First-principles data

According to TASK, a (100)-oriented surface of gallium aluminum arsenide (GaAl2As3) [Pmn21, no. 31] (10.0 Å film) has an ionization potential (IP) of 5.55 eV.
At the rev-vdW-DF2 level, the Ba-Pt-Sn compound BaPtSn3 [Fmm2, no. 42] shows a theoretical band gap of 0.00 eV.
According to TPSS, O incorporated on the N sublattice in ZrNbCN [P3m1, no. 156] (25% O) has a density of electronic states g(E) within roughly 0.4 eV on either side of the Fermi level of 0.313 states/eV per atom.
At the vdW-DF level, a neutral Ag vacancy in silver copper chloride (AgCu2Cl4) [P-42m, no. 111] (28-atom cell, from the pure elements) (remark: doubtful) shows an E_f of 1.03 eV.